Computed values

We ran r2SCAN-D4//ωB97X-D3(BJ) on C$_{2}$HF$_{5}$(g) dissociating to CF$_{3}$(g) and CHF$_{2}$(g) (parent molecule: pentafluoroethane) (remark: not checked against measurements) and found that its bond dissociation energy at 0 K is 3.72 eV.
We ran r2SCAN with HSE06 band edges on a substitutional Sn impurity at the Zr site (Sn$_{Zr}$) in polar orthorhombic ZrO$_{2}$ (remark: such peaks were too low in GaN) and found that its emission peak if radiative (hole capture at charge -2) is 3.06 eV.
When an In atom (neighbours O at 2.05, 2.07, 2.17, 2.23 and 2.29 Å; nearest metal Zn at 3.08 Å; 2.73 Å from the defect) at interstitial H (charge +1; as a hydroxyl; nearest metals Zn at 2.4 Å, In at 2.5 Å, In at 2.6 Å, In at 2.7 Å and In at 2.7 Å) in a-InGaZnO (In:Ga:Zn = 4:1:1) is calculated with LAK ΔSCF on r2SCAN geometries (remark: not checked against measurements; a learned potential made the glass; without the cell's charged background, about 0.2 eV higher per unit of positive charge), the core-level In 3d binding-energy shift (relative to its element's mean in the defect-free film) is 0.01 eV.
We ran r2SCAN+rVV10 on HfO$_{2}$:Ti (6.25 cat%) in the monoclinic P21/c phase (epitaxially strained to the (001) plane of the polar phase at +2% biaxial strain, in its own lowest-energy orientation, single Hf$_{30}$Ti$_{2}$O$_{64}$ SQS) and found that its mean Born effective charge of Ti is 5.09 e, its mean Born effective charge of Hf is 5.16 e and its mean Born effective charge of O is -2.58 e.
When the reaction Mo(cht)(CO)3 → Mo(cht)(CO)2* + CO (Mo(cht)(CO)3 = tricarbonyl(cycloheptatriene)molybdenum) at a full inhibitor layer of bis(dimethylamino)dimethylsilane (bound by SiMe2(NMe2)2 + H* → SiC4H12N* + C2H7N; 2.1 per nm²), less one molecule per cell, on amorphous SiO$_{2}$ film surface with an areal OH density of 4.1/nm² (supercell area 1.45 nm², p$_{gas}$ = 10 Pa) is calculated with transition-state theory on rev-vdW-DF2//r2SCAN+rVV10 (remark: not checked against measurements; one patch of a glass that a learned potential made; the reference layer relaxed to a lower form; the separated products may be too high; the slab has a lower form; with estimated vibrations), the Arrhenius activation energy of desorption of the gaseous product (250 °C) is 0.41 eV and the log10 of the rate constant of desorption of the gaseous product in s⁻¹ (250 °C) is 9.6.
We ran harmonic transition-state theory on r2SCAN+rVV10//rev-vdW-DF2 on the reaction Mo(CH2CHCH2)Cp(CO)2* → Mo(CH2CHCH2)Cp(CO)* + CO* on Mo(110) (remark: the same calculation in rev-vdW-DF2 missed its lab check on barriers; it probably has a faster way to split) and found that its log10 of the forward rate constant in s⁻¹ (200 °C) is 8.5, its log10 of the forward rate constant in s⁻¹ (300 °C) is 9.3, its log10 of the forward rate constant in s⁻¹ (400 °C) is 9.9, its log10 of the backward rate constant in s⁻¹ (300 °C, per site at unit coverages) is 7.5 and its log10 of the reaction probability per collision from the gas (300 °C) is 0.0.
When an Al atom (in C4H10AlO; bonded to O and C, and to 2 W of the surface) of reacted AlMe2(OiPr) (split into C4H10AlO (on W) and CH3 (on W)) on bare W(110) surface (θ = 0.88 nm⁻²) is calculated with RPBE ΔSCF on r2SCAN+rVV10 geometries (remark: its lab check passed, but had no case like this; its calibration, in a metal, may not carry over; other products may be lower), the core-level Al 2p3/2 binding energy (from the Fermi level, calibrated to one measured line) is 72.65 eV.
When the (111) facet of orthorhombic TiSi [Pnma] (outer planes as cut: Si/Si/Ti/Si at depths of 0.0/0.3/1.0/1.1 Å, axes: 6.5 × 3.6 × 5.0 Å) is calculated with optB88-vdW//rev-vdW-DF2 (remark: not checked against measurements), the work function is 4.82 eV.